Simulation summary

Calculations on calcium squarate (CaC4O4) (No. 141) (+1.6% uniaxial strain along [100]) with CHGNet 0.3.0 (machine-learned potential) yield an energy relative to the unstrained cell of 0.764 meV/atom and a uniaxial stress, positive in tension of 1.029 GPa. With PET-OMAD-S (machine-learned potential), we obtain for Cd2PbSTe2 (No. 44) (+1.5% biaxial strain in the (001) plane, other dimensions held) an energy relative to the unstrained cell of 3.904 meV/atom and a mean in-plane stress, positive in tension of 1.158 GPa.